Computed values

[HSE06] monoclinic K2Li3GaO4 in P21/c, monoclinic: calculated E_gap = 5.35 eV
[r2SCAN] BaPd(PO4)2 in R-3: in-plane (ab) hole effective mass = 8.2 m0, effective hole mass along the crystallographic c axis = 16 m0
[r2SCAN] cubic Y3Ni6Ge2 in Im-3m, cubic: ħω_p = 1.34 eV, Fermi velocity v_F (rms) = 2.10 ×10⁵ m/s, figure of merit ρ_0λ = 63.8 ×10⁻¹⁶ Ω m²
[r2SCAN] tetragonal Sr2Pt4Ga3Sb in P-4m2, tetragonal: unscreened Drude plasma energy = 4.26 eV, minimum Drude plasma frequency over polarization directions = 2.47 eV, lowest plasmon frequency = 12.58 eV, plasmonic figure of merit −ε′/ε″ at 633 nm = 0.64, solar energy absorption of an opaque layer = 36 %, daylight transmittance of a 10 nm film = 31 %
[r2SCAN+rVV10] orthorhombic RaAcAgTe3 in Cmcm, orthorhombic: mean atoms-in-molecules (AIM) basin volume for Ag = 23.9 Å3, mean atoms-in-molecules (AIM) basin volume for Ra = 33.4 Å3, mean atoms-in-molecules (AIM) basin volume for Ac = 26.6 Å3, mean atoms-in-molecules (AIM) basin volume for Te = 45.6 Å3
[r2SCAN+rVV10] rhombohedral TlSmS2 in R-3m, rhombohedral (remark: 4f levels left out): band gap pressure coefficient = -103 meV/GPa, calculated hydrostatic deformation potential of the gap (dE_g/dlnV) = 5.21 eV, calculated a_V (lowest direct gap) = 4.81 eV, incompressibility K = 50.5 GPa
[r2SCAN+U] rhombohedral EuNpO4 in R-3m, rhombohedral: Im ε_inter at ħω = 3 eV = 2.9, Im ε_inter at ħω = 5 eV = 4.2
[r2SCAN] orthorhombic TaNbIrPd in Pmmm, orthorhombic: real part of the dielectric function at 633 nm = -0.31, imaginary part of the dielectric function at 633 nm = 37
[r2SCAN] tetragonal Sr2Pd3AuSb4 in P-4m2, tetragonal: Pd 4d PDOS per atom integrated over occupied states = 9.4, centroid of the occupied Pd 4d PDOS (E_F = 0) = -3.29 eV, Au 5d PDOS per atom integrated over occupied states = 9.7, centroid of the occupied Au 5d PDOS (E_F = 0) = -4.99 eV, Sb 5s PDOS per atom integrated over occupied states = 1.7, centroid of the occupied Sb 5s PDOS (E_F = 0) = -9.63 eV
[r2SCAN] Na4MgGe2Se6 in C2: electron effective mass along an axis tilted 7 degrees from [101] = 0.54 m0, electron effective mass along [010] = 0.58 m0, electron effective mass along an axis tilted 2 degrees from [10−1] = 4.3 m0
[r2SCAN+U] CoCrWO6 in P42nm: average spin moment per Cr atom including induced moments = 3 μ_B
[r2SCAN] KCe(CO3)(PO4) in P21: a-axis hole mass m_h,a = 4.0 m0